First-principles data

[r2SCAN meta-GGA] monoclinic SrAgBiSe3 (strontium silver bismuth selenide) [P2_1/m, No. 11]: energy of formation = -1.0 eV/atom
[HSE06 hybrid DFT] tetragonal Ba2Sr2P2O [I4/mmm, No. 139]: energy of formation = -1.7 eV/atom
[BEEF-vdW] trigonal ordered Ba0.5Sr0.5IrO3 [P3m1, No. 156]: energy of formation = -1.6 eV/atom
[optB88-vdW] Fe2CoNi5 [Cmmm] (remark: doubtful: it includes the strain energy of another functional's geometry): energy of formation = -0.1 eV/atom
[GGA-PBEsol] monoclinic Ba2CaLaTe4 (barium calcium lanthanum telluride) [P2/m, No. 10]: energy of formation = -1.7 eV/atom
[GGA-PBEsol] HfAg8 [I4/mmm]: energy of formation = 0.0 eV/atom
[GGA-PBEsol] trigonal HfZrC (hafnium zirconium carbide) [P3m1, No. 156]: energy of formation = -0.7 eV/atom
[rVV10] Ti2MnS6 [C2/m]: energy of formation = -1.2 eV/atom
[HSE06 hybrid DFT] tetragonal CdZn2STe2 [I-4m2, No. 119]: energy of formation = -0.7 eV/atom
[r2SCAN meta-GGA] tetragonal Sc-Rh-Zn compound Sc2RhZn [P4/mmm, No. 123]: energy of formation = -0.7 eV/atom
[GGA-PBEsol] cubic Co-Ag-Al compound CoAgAl2 [Fm-3m, No. 225]: energy of formation = -0.2 eV/atom
[r2SCAN meta-GGA] tetragonal U-Ir-Sn compound U2Ir2Sn [P4/mbm, No. 127] (remark: doubtful: it includes the strain energy of another functional's geometry): energy of formation = -0.6 eV/atom
[r2SCAN meta-GGA] tetragonal Sr-Au-Zn-Sn compound SrAu2ZnSn [I-4m2, No. 119]: energy of formation = -0.6 eV/atom
[GGA-PBEsol] Sc4AgZn [P4/mmm]: energy of formation = -0.2 eV/atom
[r2SCAN+D3(BJ)] monoclinic ordered Ti0.25Hf0.75Se2 [P2/m, No. 10]: energy of formation = -1.5 eV/atom
[r2SCAN meta-GGA] monoclinic NaLi2Ca6N3Te3 [C2/m, No. 12]: energy of formation = -1.2 eV/atom
[r2SCAN+rVV10] monoclinic CuAgCl8 (copper silver chloride) [C2, No. 5]: energy of formation = -0.4 eV/atom
[PET-MAD-S 1.6 (machine-learned potential)] orthorhombic Cu2CdGeSe2Te2 [Fmm2, No. 42]: energy of formation = -0.3 eV/atom
[r2SCAN meta-GGA] triclinic MgMnIn4Se5S3 [P1, No. 1] (remark: doubtful: it includes the strain energy of another functional's geometry): energy of formation = -0.9 eV/atom
[r2SCAN meta-GGA] tetragonal ordered Ba0.5Sr0.5TiSn2O6 [I4mm, No. 107]: energy of formation = -2.4 eV/atom
[MACE-MPA-0 (machine-learned potential)] tetragonal La-Ru-Ir-Ga compound LaRuIrGa2 [I-4m2, No. 119]: energy of formation = -0.6 eV/atom
[SevenNet-0 (machine-learned potential)] orthorhombic YTeO [Cmce, No. 64]: energy of formation = -2.4 eV/atom
[DFT-LDA] orthorhombic Pd-Ag compound Pd3Ag4 [Immm, No. 71] (remark: doubtful: it includes the strain energy of another functional's geometry): energy of formation = 0.0 eV/atom
[r2SCAN+D3(BJ)+SOC] tetragonal Cu2GaAsSe4 [I-42m, No. 121] (remark: doubtful: it includes the strain energy of another functional's geometry): energy of formation = -0.2 eV/atom
[PET-MAD-S 1.6 (machine-learned potential)] tetragonal Nb5MoSi2 (niobium molybdenum silicide) [P-4m2, No. 115]: energy of formation = -0.4 eV/atom
[PET-OMat-S (machine-learned potential)] monoclinic SrY4Se5 (strontium yttrium selenide) [C2/m, No. 12]: energy of formation = -1.8 eV/atom
[PET-OMat-S (machine-learned potential)] Ti3NbMn4 [Pmmm]: energy of formation = -0.3 eV/atom
[r2SCAN meta-GGA] MgCu6Zn6 [P6/mmm]: energy of formation = -0.1 eV/atom
[HSE06 hybrid DFT] tetragonal Mn3GeC [I4/mcm, No. 140] (remark: doubtful): energy of formation = 0.0 eV/atom
[GGA-PBEsol] Na2Ge2BiSbTe6 [Cm]: energy of formation = -0.3 eV/atom
[r2SCAN meta-GGA] orthorhombic HfCoSi (hafnium cobalt silicide) [Pnma, No. 62]: energy of formation = -0.8 eV/atom
[GGA-PBEsol] orthorhombic Hf3CoGe2 (hafnium cobalt germanide) [Pnma, No. 62]: energy of formation = -0.7 eV/atom